Computed values

1. Ag3Zn2Ga2 (C2/m, monoclinic): DFT-r2SCAN volume 16.3 Å³/atom
2. Ga2SeS2 (Imm2, orthorhombic): DFT-r2SCAN distance to the next valence band 1.74 eV
3. Ti3CuZn2 (P4/mmm): DFT-r2SCAN mean interband ε2 from 800 to 2500 nm 28
4. gamma-SnF2 (P41212, tetragonal): DFT-r2SCAN electrons per atom (filled shells, Sn 5s) 1.7, band centre from the valence band top (filled shells, Sn 5s) -3.29 eV, electrons per atom (filled shells, Sn 5p) 0.9, band centre from the valence band top (filled shells, Sn 5p) -3.42 eV, electrons per atom (filled shells, F 2p) 5.6, band centre from the valence band top (filled shells, F 2p) -4.21 eV
5. Ba2Sr2Ca15 (R-3m, rhombohedral): DFT-r2SCAN nearest neighbours (Ca–Ca) 3.73 Å, nearest neighbours (Sr–Sr) 3.85 Å, nearest neighbours (Ba–Sr) 4.55 Å
6. C8H15N5O8 (P-1, triclinic): r2SCAN with spin–orbit coupling valence spin splitting 0.00 meV, valence spin splitting coefficient α 0.00 eV Å, conduction spin splitting 0.00 meV, conduction spin splitting coefficient α 0.00 eV Å
7. Ti2Rh5Ir (Amm2, orthorhombic): DFT-r2SCAN electrons per atom (filled shells, Ti 3d) 2.7, band centre from the Fermi level (filled shells, Ti 3d) -2.46 eV, electrons per atom (filled shells, Rh 4d) 8.2, band centre from the Fermi level (filled shells, Rh 4d) -2.97 eV, electrons per atom (filled shells, Ir 5d) 7.9, band centre from the Fermi level (filled shells, Ir 5d) -3.28 eV
8. Y3Os4Si12 (Cmce, orthorhombic): DFT-r2SCAN nearest neighbours (Os–Si) 2.33 Å, nearest neighbours (Y–Si) 2.98 Å
9. SrCa3Au (Cm, monoclinic): DFT-r2SCAN nearest neighbours (Ca–Au) 2.98 Å, nearest neighbours (Sr–Au) 3.24 Å
10. La4Ag2Au5 (P2/m, monoclinic): DFT-r2SCAN nearest neighbours (Ag–Ag) 2.61 Å, nearest neighbours (Ag–Au) 2.72 Å, nearest neighbours (La–Au) 3.06 Å
11. Ag2CuMnF8 (I-4m2, tetragonal): DFT-HSE06 computed band gap 0.80 eV
12. NiPdPt2 (R-3m, rhombohedral): DFT-r2SCAN mean Bader basin volume (Ni) 10.3 Å³, mean Bader basin volume (Pd) 14.5 Å³, mean Bader basin volume (Pt) 16.2 Å³
13. Rh2IrPt2 (Immm, orthorhombic), 193Ir Mössbauer effect: DFT-r2SCAN isomer shift against Ir metal (Ir) 0.37 mm/s
14. hcp Gd (P63/mmc, hexagonal): DFT-r2SCAN permittivity at 633 nm (ε1) -3.8, permittivity at 633 nm (ε2) 18
15. BaPdZnSi2 (I-4m2, tetragonal): DFT-r2SCAN permittivity at 633 nm (ε1) 3.5, permittivity at 633 nm (ε2) 14
16. La3MgBi5 (P63/mcm, hexagonal): r2SCAN+rVV10 mean Bader basin volume (La) 24.1 Å³, mean Bader basin volume (Mg) 7.2 Å³, mean Bader basin volume (Bi) 38.5 Å³